reaction Rh(C2H4)2(Cp)* → Rh(C2H4)2* + (Cp)* on Rh(211) precovered with 7.9 O per nm², slab cell with a surface area of 1.78 nm² by harmonic transition-state theory on optB88-vdW//rev-vdW-DF2 (remark: the same calculation in rev-vdW-DF2 missed its lab check on clean surfaces' barriers; the layer rearranges into a higher form than its reference, and a lower one may exist; only an estimate, as no saddle converged; may be too fast, as any rise to the separated fragments isn't counted) => log10 of the probability of reaction per impinging gas molecule at 300 °C, provided the layer does not block it 0.0
(CH3)3CNH2* dissociation to (CH3)3CNH* + H* on (CH3)3CN/Mo(110) with 2.9 (CH3)3CN species/nm², slab cell with a surface area of 1.75 nm² by harmonic transition-state theory on RPBE//rev-vdW-DF2 (remark: may be too fast, as any rise to the separated fragments isn't counted) => log10 of the probability of reaction per impinging gas molecule at 300 °C, provided the layer does not block it -25.4
reaction HI* → H* + I* on Ir(111) precovered with 1.9 hfac per nm², 1.61 nm² cell, hfac: hexafluoroacetylacetonate by harmonic transition-state theory on rev-vdW-DF2 (remark: this method missed its lab check on clean surfaces' barriers; any barrier to entering the layer is left out; the saddle is mainly another motion than the bond's breaking) => log10 of the probability of reaction per impinging gas molecule at 300 °C, provided the layer does not block it 0.0
reaction Ru(C6H6)(chd)* → Ru(chd)* + C6H6* on Ru(0001) precovered with 7.5 CO per nm², 1.59 nm² cell, chd: 1,3-cyclohexadiene by harmonic transition-state theory on optB88-vdW//rev-vdW-DF2 (remark: the same calculation in rev-vdW-DF2 missed its lab check on clean surfaces' barriers; the path may rise further; any barrier to entering the layer is left out; only an estimate, as no saddle converged; may be too fast, as any rise to the separated fragments isn't counted) => log10 of the probability of reaction per impinging gas molecule at 300 °C, provided the layer does not block it 0.0